HSE06 run on a Si dangling bond (backed by two Si and one O) near the interface of HfO2/SiO2 on Si(001), 0.6 Å into the Si from interface 1, the upper (001) face of Si against SiO2, Fermi level at the VBM of Si, against H2 molecules (remark: one site in one model; not checked against measurements) finished: formation energy in charge state +1, referenced to the H-passivated site = 0.85 eV, formation energy in charge state 0, referenced to the H-passivated site = 1.26 eV, formation energy in charge state -1, referenced to the H-passivated site = 2.61 eV
r2SCAN run on O dangling bond (backed by one Si) near the interface of SiO2 on Si0.5Ge0.5(001) strained to Si, 5.5 Å into the amorphous SiO2 from interface 1, Fermi level at the VBM of Si0.5Ge0.5, against H2 molecules (remark: one site in one model; not checked against measurements) finished: formation energy in charge state -1, referenced to the H-passivated site = 2.14 eV
r2SCAN run on Ge-centred dangling bond with Si₂Ge back-bonds near the SiO₂/Si₀.₇₅Ge₀.₂₅(001) interface with Si₀.₇₅Ge₀.₂₅ at its own relaxed lattice constant, 1.4 Å into the Si0.75Ge0.25 from interface 1, Fermi level at the VBM of Si0.75Ge0.25, against H2 molecules (remark: one site in one model; not checked against measurements) finished: formation energy in charge state +1, referenced to the H-passivated site = 0.86 eV, formation energy in charge state 0, referenced to the H-passivated site = 0.74 eV, formation energy in charge state -1, referenced to the H-passivated site = 1.28 eV
r2SCAN run on O dangling bond (backed by one Si) near the interface of SiO2 on Si(001) under 1.5% biaxial compression, d = 5.4 Å into a-SiO₂ from interface 1, E_F − E_V(Si) = 0, H₂-molecule chemical potential (remark: one site in one model; a nearby site is lower; a lower state of another sort isn't counted; not checked against measurements) finished: formation energy in charge state -1, referenced to the H-passivated site = 2.56 eV
HISS run on threefold-coordinated Ga with a dangling bond, bonded to two As and one O, near the interface of Al₂O₃ on the cation-terminated In₀.₅Ga₀.₅As(001) surface, 0.3 Å into the In0.5Ga0.5As from interface 2, the lower cation-terminated (001) face of In0.5Ga0.5As against Al2O3, Fermi level at the VBM of In0.5Ga0.5As, against H2 molecules (remark: one site in one model; its depth differs with its charge; not checked against measurements) finished: formation energy in charge state -1, referenced to the H-passivated site = 2.07 eV
r2SCAN run on 2Al+1Ga-backed N dangling-bond trap near Si₃N₄ on polar-face Al₀.₂₅Ga₀.₇₅N, Si₃N₄/N-polar Al₀.₂₅Ga₀.₇₅N(0001̄) interface 2, 1.0 Å away on the Al₀.₂₅Ga₀.₇₅N side, E_F = E_V(Al₀.₂₅Ga₀.₇₅N), relative to H₂ molecules (remark: one site in one model; not checked against measurements) finished: formation energy in charge state 0, referenced to the H-passivated site = 2.40 eV, formation energy in charge state -1, referenced to the H-passivated site = 3.37 eV
HISS run on dangling bond on an O atom bonded to one Ge, near the interface between GeO₂ and Ge(001), model 2, d = 4.3 Å into a-GeO₂ from interface 2, E_F − E_V(Ge) = 0, H₂-molecule chemical potential (remark: one site in one model; not checked against measurements) finished: formation energy in charge state 0, referenced to the H-passivated site = 3.23 eV, formation energy in charge state -1, referenced to the H-passivated site = 2.47 eV
HISS run on Si dangling bond (backed by three N) near the interface of SiO2 on Si3N4, 6.8 Å into the amorphous Si3N4 from interface 1, Fermi level at the VBM of amorphous Si3N4, against H2 molecules (remark: one site in one model; a lower state of another sort isn't counted; not checked against measurements) finished: formation energy in charge state -1, referenced to the H-passivated site = 5.56 eV
r2SCAN run on Si dangling bond back-bonded to three Si atoms near the interface of a Si(001)/SiO₂/Hf₀.₅Zr₀.₅O₂ stack, 0.7 Å into the Si from interface 4, the lower (001) face of Si against SiO2, Fermi level at the VBM of Si, against H2 molecules (remark: one site in one model; a lower electronic state wasn't relaxed; not checked against measurements) finished: formation energy in charge state +1, referenced to the H-passivated site = 1.20 eV
r2SCAN+rVV10 run on an O dangling bond (backed by two Hf) near the interface of amorphous HfO2 on monolayer WSe2, 1.6 Å into the amorphous HfO2 from interface 1, Fermi level at the VBM of monolayer WSe2, against H2 molecules (remark: one site in one model; not checked against measurements) finished: formation energy in charge state -1, referenced to the H-passivated site = 1.63 eV
HSE06 run on an As dangling bond (backed by three Ga) near the interface of HfO2 on GaAs(110), 1.1 Å into the GaAs from interface 2, the lower (110) face of GaAs against HfO2, Fermi level at the VBM of GaAs, against H2 molecules (remark: one site in one model; not checked against measurements) finished: formation energy in charge state +1, referenced to the H-passivated site = 1.33 eV, formation energy in charge state 0, referenced to the H-passivated site = 0.74 eV, formation energy in charge state -1, referenced to the H-passivated site = 0.86 eV
HSE06 run on N dangling bond (backed by three Si) near the interface of Si3N4 on Si(111), d = 5.1 Å into a-Si₃N₄ from interface 1, E_F − E_V(Si) = 0, H₂-molecule chemical potential (remark: one site in one model; not checked against measurements) finished: formation energy in charge state -1, referenced to the H-passivated site = 1.20 eV
HSE06 run on silicon dangling bond back-bonded to three carbon atoms near the interface of SiO₂ with the (112̄0) face of 4H-SiC, 0.8 Å into the 4H-SiC from interface 2, Fermi level at the VBM of 4H-SiC, against H2 molecules (remark: one site in one model; not checked against measurements) finished: formation energy in charge state +1, referenced to the H-passivated site = -0.30 eV, formation energy in charge state 0, referenced to the H-passivated site = 1.39 eV, formation energy in charge state -1, referenced to the H-passivated site = 4.33 eV
r2SCAN run on N dangling bond (backed by three Ga) near the interface of Si₃N₄ on the polar faces of GaN, Si₃N₄/N-polar GaN(0001̄) interface 2, 1.0 Å away on the GaN side, E_F = E_V(GaN), relative to H₂ molecules (remark: one site in one model; not checked against measurements) finished: formation energy in charge state 0, referenced to the H-passivated site = 2.43 eV, formation energy in charge state -1, referenced to the H-passivated site = 3.27 eV
HSE06 run on a Ga dangling bond (backed by three N) near the interface of SiO2 on the polar faces of Al0.25Ga0.75N, 0.5 Å into the Al0.25Ga0.75N from interface 1, the metal face, (0001), of Al0.25Ga0.75N against SiO2, Fermi level at the VBM of Al0.25Ga0.75N, against H2 molecules (remark: one site in one model; not checked against measurements) finished: formation energy in charge state +1, referenced to the H-passivated site = -2.11 eV, formation energy in charge state 0, referenced to the H-passivated site = 1.05 eV, formation energy in charge state -1, referenced to the H-passivated site = 4.72 eV
HISS run on dangling bond on a Si atom with two Si-Ge bonds and one Si-O bond near the interface of a HfO₂/SiO₂ gate stack on Si₀.₇₅Ge₀.₂₅(001) pseudomorphically strained to Si, 0.4 Å into the Si0.75Ge0.25 from interface 4, the lower (001) face of Si0.75Ge0.25 against SiO2, Fermi level at the VBM of Si0.75Ge0.25, against H2 molecules (remark: one site in one model; not checked against measurements) finished: formation energy in charge state +1, referenced to the H-passivated site = 1.39 eV, formation energy in charge state 0, referenced to the H-passivated site = 1.45 eV, formation energy in charge state -1, referenced to the H-passivated site = 2.49 eV
HSE06 run on two-Si-backed N dangling-bond trap near the Si₄O₅N₂-on-Si(001) interface, d = 3.7 Å into a-Si₄O₅N₂ from interface 2, E_F − E_V(Si) = 0, H₂-molecule chemical potential (remark: one site in one model; not checked against measurements) finished: formation energy in charge state 0, referenced to the H-passivated site = 2.88 eV, formation energy in charge state -1, referenced to the H-passivated site = 2.84 eV
r2SCAN run on near-interface Ga dangling bond with three N back-bonds at Al₂O₃/Al₀.₂₅Ga₀.₇₅N(0001), Al₂O₃/Ga-polar Al₀.₂₅Ga₀.₇₅N(0001) interface 1, 0.8 Å away on the Al₀.₂₅Ga₀.₇₅N side, E_F = E_V(Al₀.₂₅Ga₀.₇₅N), relative to H₂ molecules (remark: one site in one model; not checked against measurements) finished: formation energy in charge state +1, referenced to the H-passivated site = -1.38 eV, formation energy in charge state 0, referenced to the H-passivated site = 0.93 eV, formation energy in charge state -1, referenced to the H-passivated site = 3.74 eV
r2SCAN run on Si DB with Si_2O backbonding near the interface of Al₂O₃/SiO₂/Si(001), 0.6 Å into the Si from interface 1, the upper (001) face of Si against SiO2, Fermi level at the VBM of Si, against H2 molecules (remark: one site in one model; not checked against measurements) finished: formation energy in charge state +1, referenced to the H-passivated site = 1.39 eV, formation energy in charge state 0, referenced to the H-passivated site = 1.32 eV, formation energy in charge state -1, referenced to the H-passivated site = 2.18 eV
r2SCAN+rVV10 run on O dangling bond (backed by three Hf) near the interface of amorphous HfO₂ on monolayer MoS₂, 1.5 Å into the amorphous HfO2 from interface 2, Fermi level at the VBM of monolayer MoS2, against H2 molecules (remark: one site in one model; not checked against measurements) finished: formation energy in charge state 0, referenced to the H-passivated site = 2.49 eV, formation energy in charge state -1, referenced to the H-passivated site = 2.59 eV